Calculated properties

amorphous ternary oxide containing indium and zinc in a mole ratio of 1 to 5, O atom (bonded to 1 In and 2 Zn at 1.93 to 1.98 Å), defect-free quenched configuration #5 by r2SCAN with semicore states (remark: such values missed their lab check; a learned potential made the glass) → ¹⁷O NMR quadrupolar coupling parameter C_Q -3.81 MHz
amorphous InGaZnO_x (In/Ga/Zn molar ratio 1/3/2), O atom (bonded to 1 In and 2 Ga at 1.85 to 2.32 Å), defect-free quenched configuration #6 by LAK on r2SCAN geometries (remark: such values missed their lab check; a learned potential made the glass) → ¹⁷O NMR quadrupolar coupling parameter C_Q 5.45 MHz
amorphous In-Ga-Zn oxide (In:Ga:Zn = 2:3:1), O atom (bonded to 2 In and 1 Zn at 1.95 to 2.08 Å), defect-free, quenched sample 7 by LAK on r2SCAN geometries (remark: such values missed their lab check; a learned potential made the glass) → ¹⁷O NMR quadrupolar coupling parameter C_Q 4.83 MHz
amorphous InGaZnO_x (In/Ga/Zn molar ratio 1/4/1), O atom (bonded to 1 In and 2 Ga at 1.86 to 2.12 Å), defect-free quenched configuration #8 by r2SCAN with semicore states (remark: such values missed their lab check; a learned potential made the glass) → ¹⁷O NMR quadrupolar coupling parameter C_Q 6.37 MHz
amorphous ternary oxide containing gallium and zinc in a mole ratio of 5 to 1, O atom (bonded to 3 Ga; 3.24 Å from the defect) at interstitial H (charge -1; as a hydroxyl; nearest metals Ga at 2.4 Å, Ga at 2.5 Å, Ga at 2.5 Å, Ga at 2.7 Å and Ga at 2.9 Å) by HSE06 on r2SCAN geometries (remark: such values missed their lab check; a learned potential made the glass; metals trap two of the electrons; includes a lasting rearrangement of the glass) → ¹⁷O NMR quadrupolar coupling parameter C_Q 4.24 MHz
amorphous ternary oxide containing gallium and zinc in a mole ratio of 1 to 2, O atom (bonded to 2 Ga and 1 Zn; 3.06 Å from the defect) (the lower in coupling of 2 such) at interstitial H (charge +1; as a hydroxyl; nearest metals Zn at 2.4 Å, Zn at 2.5 Å, Ga at 2.6 Å, Zn at 2.7 Å and Ga at 3.4 Å) by HSE06 on r2SCAN geometries (remark: such values missed their lab check; a learned potential made the glass; includes a lasting rearrangement of the glass) → ¹⁷O NMR quadrupolar coupling parameter C_Q 4.39 MHz
amorphous InGaZnO_x (In/Ga/Zn molar ratio 3/1/1), O atom (bonded to 3 In and 1 Zn at 2.01 to 2.21 Å), defect-free quenched configuration #5 by LAK on r2SCAN geometries (remark: such values missed their lab check; a learned potential made the glass) → ¹⁷O NMR quadrupolar coupling parameter C_Q -1.60 MHz
amorphous Ga-Zn oxide (Ga:Zn = 1:1), O atom (bonded to 1 Ga and 2 Zn at 1.90 to 1.91 Å), defect-free, quenched sample 8 by LAK on r2SCAN geometries (remark: such values missed their lab check; a learned potential made the glass) → ¹⁷O NMR quadrupolar coupling parameter C_Q 4.00 MHz
amorphous In-Ga-Zn oxide (In:Ga:Zn = 2:1:3), O atom (bonded to 1 In, 1 Ga and 1 Zn; 3.04 Å from the defect) at an O vacancy holding two H (charge +2; as one H on metal and a hydroxyl; the missing O was bonded to 1 Ga and 3 Zn; nearest metals Zn at 1.9 Å, Zn at 2.0 Å, Zn at 2.3 Å, Ga at 3.1 Å and Zn at 3.4 Å) by HSE06 on r2SCAN geometries (remark: such values missed their lab check; a learned potential made the glass) → ¹⁷O NMR quadrupolar coupling parameter C_Q 5.83 MHz
amorphous ternary oxide containing gallium and zinc in a mole ratio of 1 to 5, O atom (bonded to 2 Ga and 1 Zn; 3.18 Å from the defect) at interstitial H (charge -1; as a hydroxyl; nearest metals Ga at 2.4 Å, Zn at 2.6 Å, Zn at 2.7 Å, Zn at 2.8 Å and Zn at 2.8 Å) by HSE06 on r2SCAN geometries (remark: such values missed their lab check; a learned potential made the glass; metals trap two of the electrons, and in HSE06 such forms are almost never as stable as charge +1; includes a lasting rearrangement of the glass) → ¹⁷O NMR quadrupolar coupling parameter C_Q 4.71 MHz
amorphous ternary oxide containing indium and gallium in a mole ratio of 1 to 5, O atom (bonded to 1 In and 2 Ga; 3.01 Å from the defect) (the higher in coupling of 2 such) at interstitial H (charge -1; as H on metal; nearest metals Ga at 1.5 Å, In at 2.5 Å, Ga at 2.8 Å, Ga at 2.9 Å and Ga at 3.2 Å) by r²SCAN (remark: such values missed their lab check; a learned potential made the glass; usually not the lowest form at this charge) → ¹⁷O NMR quadrupolar coupling parameter C_Q 5.60 MHz, quadrupole asymmetry parameter η 0.15
amorphous In-Ga oxide (In:Ga = 1:1), O atom (bonded to 2 In and 1 Ga at 1.84 to 2.20 Å), defect-free, quenched sample 6 by LAK on r2SCAN geometries (remark: such values missed their lab check; a learned potential made the glass) → ¹⁷O NMR quadrupolar coupling parameter C_Q 5.54 MHz
amorphous ternary oxide containing indium and zinc in a mole ratio of 1 to 1, O atom (bonded to 2 In and 2 Zn; 3.82 Å from the defect) at interstitial H (charge +1; as a hydroxyl; nearest metals Zn at 2.3 Å, Zn at 2.3 Å, Zn at 2.6 Å, In at 2.6 Å and In at 2.8 Å) by HSE06 on r2SCAN geometries (remark: such values missed their lab check; a learned potential made the glass) → ¹⁷O NMR quadrupolar coupling parameter C_Q 3.59 MHz
amorphous ternary oxide containing indium and zinc in a mole ratio of 2 to 1, O atom (bonded to 1 In and 3 Zn; 3.76 Å from the defect) at an O vacancy holding one H (charge +1; as H on metal; the missing O was bonded to 3 In and 1 Zn; nearest metals In at 2.0 Å, Zn at 2.2 Å, In at 2.2 Å, In at 2.7 Å and Zn at 3.3 Å) by HSE06 on r2SCAN geometries (remark: such values missed their lab check; a learned potential made the glass; the sign means little, as η is near 1) → ¹⁷O NMR quadrupolar coupling parameter C_Q -0.96 MHz
amorphous ternary oxide containing indium and gallium in a mole ratio of 1 to 2, O atom (bonded to 2 In and 1 Ga at 1.82 to 2.17 Å), defect-free quenched configuration #6 by LAK on r2SCAN geometries (remark: such values missed their lab check; a learned potential made the glass; the sign means little, as η is near 1) → ¹⁷O NMR quadrupolar coupling parameter C_Q -4.62 MHz
amorphous ternary oxide containing indium and zinc in a mole ratio of 1 to 2, O atom (bonded to 1 In and 3 Zn; 3.53 Å from the defect) (the higher in coupling of 2 such) at an O vacancy holding one H (charge +1; as H on metal; the missing O was bonded to 4 Zn; nearest metals Zn at 1.9 Å, Zn at 1.9 Å, Zn at 2.4 Å, Zn at 3.1 Å and Zn at 3.2 Å) by r²SCAN (remark: such values missed their lab check; a learned potential made the glass) → ¹⁷O NMR quadrupolar coupling parameter C_Q 2.81 MHz, quadrupole asymmetry parameter η 0.53